Computed values

Q: What does r2SCAN+rVV10 give for Si on S's site in stibnite Sb2S3 (Pnma) (on the 4c site with 3 Sb neighbours at a mean 2.75 Å)?
A: The Bader charge of the Si atom (defect charge +4) is 2.04 e, the Bader charge of the Si atom (defect charge 0) is 0.43 e and the Bader charge of the Si atom (defect charge -2) is -0.23 e.